First-principles data

| Compound | Symmetry | Method | Magnetization [T] | Spin polarization ratio at the Fermi level [%] |
|---|---|---|---|---|
| Y5Si2Se2 | Cmce, orthorhombic | r²SCAN | 0.10 | -12 |
| Sr8In2Sn | Immm, orthorhombic | r²SCAN | 0.039 | 4 |
| Sr5Ca3MnFe7O24 | Cm, monoclinic | r2SCAN+U | 0.81 | 100 |
| VFeCoIr | Pmmm, orthorhombic | r²SCAN | 0.64 | -77 |